Ge–Ge bond breaking in Ge(GeH₃)₃–GeH₃ by neutral HF accompanied by H₃O⁺ in aqueous medium, a molecular model of germanium, 3 extra explicit H2O, preassociated etchant at 1 mol/L, alternative to the lowest path found, direct route, no adduct | LC-ωPBE-D3(BJ)/SMD//B3LYP-D4 (remark: this method missed its lab check; ωB97M-V's barriers for Ge and SiGe are far above those from measured etch rates) | Gibbs energy barrier at 25 °C (largest rise from the reactants or any minimum reached first) 185.8 kJ/mol
reaction Ru(acac)3* → Ru(CH3C(O)CC(CH3)O)(acac)2* + H* on Al-terminated RuAl(100) precovered with 11.2 H per nm², 1.61 nm² cell, acac: acetylacetonate | RPBE//rev-vdW-DF2 (remark: the barrier may be far too high, as the path may not begin at the reactant's lowest pose; it binds differently on the clean surface) | energy of the transition state less that on the clean surface, both relative to the gas -0.69 eV
amorphous In-Ga-Zn-O (In:Ga:Zn = 3:1:2), O atom (of a hydroxyl; neighbours Zn at 1.88 Å (which has 4 O), Zn at 1.97 Å (5 O); H at 0.972 Å; 0.97 Å from the defect) at interstitial H (charge +1; as a hydroxyl; nearest metals Zn at 2.3 Å, Zn at 2.5 Å, Zn at 2.8 Å, Ga at 3.1 Å and Zn at 3.1 Å), spectral broadening 1 eV, measured ZnO peak used as the energy calibration standard | r2SCAN with half a core hole (remark: such values missed their lab check; a learned potential made the glass) | onset of the O K-edge absorption (where the cross-section reaches 0.25 Mb) 533.71 eV | centroid of the O K-edge absorption (over 528 to 548 eV) 540.17 eV | peak energy of the O K-edge absorption (1st of 3 peaks) 537.5 eV | peak energy of the O K-edge absorption (2nd of 3 peaks) 541.8 eV | peak energy of the O K-edge absorption (3rd of 3 peaks) 547.0 eV
a single Sb adatom on W(110) | transition-state theory on RPBE with r2SCAN+rVV10's prefactor (remark: the same calculation in r2SCAN+rVV10 missed its lab check on barriers) | rate per path of hopping in the easiest direction (25 °C) 170 s⁻¹ | rate per path of hopping in the easiest direction (100 °C) 18000 s⁻¹ | rate per path of hopping in the easiest direction (250 °C) 3.6e+06 s⁻¹ | rate per path of hopping in the easiest direction (400 °C) 7e+07 s⁻¹
clean Cu₂O(111) surface, O atom (in C2F3O2; bonded to C, and to Cu of the surface) of reacted CF3COOH (split into C2F3O2 (on Cu) and H (on O)), coverage = 0.81/nm2 | r2SCAN ΔSCF on r2SCAN+rVV10 geometries (remark: its lab check passed, but had no case like this; another termination may be more stable; the surface is metastable, as it has a lower form; includes a rearrangement of the slab; other products may be lower) | core-level O 1s binding energy (from the vacuum level of the adsorbate-free surface, calibrated to one measured line) 537.31 eV | core-level O 1s binding-energy shift (relative to the substrate's own line) 1.57 eV | initial-state part of the O 1s shift (relative to the substrate's own line) -0.13 eV | final-state (screening) part of the O 1s shift (relative to the substrate's own line) 1.70 eV
amorphous ternary oxide containing indium and zinc in a mole ratio of 1 to 1, O atom (neighbours In at 2.06 Å (which has 5 O), In at 2.08 Å (5 O), In at 2.17 Å (4 O); 2.54 Å from the defect) at interstitial H (charge -1; as H on metal; nearest metals In at 1.9 Å, Zn at 2.0 Å, In at 2.2 Å, In at 3.0 Å and In at 3.4 Å) | LAK on r2SCAN geometries (remark: such values missed their lab check; a learned potential made the glass; usually not the lowest form at this charge; includes a lasting rearrangement of the glass) | quadrupole coupling C_Q of ¹⁷O 4.80 MHz | field-gradient asymmetry η 0.61
homogeneous gas-phase protolytic reaction between WCl₃F₂ and HF producing WCl₂F₃ and HCl | PBE0-D3(BJ)//ωB97X-D3(BJ) (remark: the same calculation in ωB97M-V missed its lab check on transition metals' reaction enthalpies; strong spin-orbit coupling is left out) | reaction enthalpy at 298 K -0.3 kJ/mol
diniobium nitride (space group P3̄1m, trigonal), Cl interstitial defect (Clᵢ), another low-energy site, Cl takes the site of one N and kicks it out, Cl with 6 Nb neighbors and 0.04 Å from the nearest ideal N site, host N off-lattice | RPBE on rescaled r2SCAN geometries (remark: not checked against measurements; the lowest interstitial has a host atom off its site, which may take a high barrier to reach) | relative energy (above r2SCAN's most stable site, which has Cl next to 6 Nb and 1 N, host N displaced off the lattice sites; without zero-point energy) -0.01 eV
nickel monoaluminide (space group Pm3̄m, cubic), uniaxial strain ε_zz, z ⊥ (110), ε_xx = ε_yy = ε_xy = 0 | r2SCAN | lowest phonon frequency (over a small supercell's wavevectors without the translations, negative if imaginary, at 6% tensile strain) 2.36 THz | lowest phonon frequency (over a small supercell's wavevectors without the translations, negative if imaginary, at 9% tensile strain) 1.59 THz
clean (0001) surface of cobalt, band of the antisymmetric Co-O stretch of O bonded to three Co and Mo (one mode per cell) at the reacting site after the step MoOCl4 → MoOCl3* + Cl*, A_cell = 0.8 nm² | r2SCAN+rVV10 (remark: not checked against measurements; the product may have lower forms) | infrared intensity (per cell, field normal to the surface) 0.0 km/mol
thermal ALD of Ir on Ir(111) from Ir(C2H4)2(acac), then HCHO, doses: 10 Pa for 2 s then 100 Pa for 10 s, with 5 s purges, acac: acetylacetonate | a mean-field microkinetic model on r2SCAN+rVV10//rev-vdW-DF2 (worse than guessing on published processes) (remark: this model missed its lab check; the model has no sink for the precursor's carbon, so any that stays limits growth; no growth of Ir, with solid C favoured; that may be false, as this functional puts deposition too far uphill) | net Ir growth per cycle (200 °C) 0.13 atoms/nm²
amorphous ternary oxide containing indium and gallium in a mole ratio of 1 to 5, Ga atom (bonded to 4 O; 2.50 Å from the defect) at an O vacancy with one H 2.2 Å away (charge -1; as H on metal; the missing O was bonded to 3 Ga; the metals nearest to the vacant site are Ga at 1.5 Å, Ga at 1.6 Å, Ga at 2.2 Å, In at 3.2 Å and Ga at 3.4 Å) | r2SCAN (remark: such values missed their lab check; a learned potential made the glass; metals trap two of the electrons, and in HSE06 such forms are almost never as stable as charge +1) | quadrupole coupling C_Q of ⁷¹Ga 8.9 MHz | field-gradient asymmetry η 0.28